monoclinic Br1 S3 Sb2 Sc1 Se1 in Cm, #8 / PBEsol / electron band mass: 0.57 m₀
orthorhombic Cs3 Nb1 O4 in Imm2, #44 / BLYP / electron band mass: 0.55 m₀
monoclinic Cs1 Pb1 Rb1 S4 Th1 in P2/m, #10 / r2SCAN / electron band mass: 0.76 m₀
orthorhombic cadmium metastannate in Cmcm, #63 / AM05 / electron band mass: 0.14 m₀